First-principles data

When rutile ZnF2 (P42/mnm) (at 12 GPa) is calculated with PBEsol (remark: without LO-TO splitting), the highest zone-center phonon frequency is 587 cm⁻¹. Experiment gives ZnF2 (rutile, P42/mnm) at ambient pressure a highest zone-centre phonon of 522 cm⁻¹ (B2g Raman).

When ilmenite-type ZnSiO3 (R-3) is calculated with PBEsol, the shear modulus (Hill average) is 68.85 GPa, the Young's modulus (Hill average) is 185.9 GPa, the elastic constant C11 is 431.5 GPa, the elastic constant C12 is 163.1 GPa and the elastic constant C13 is 99.76 GPa.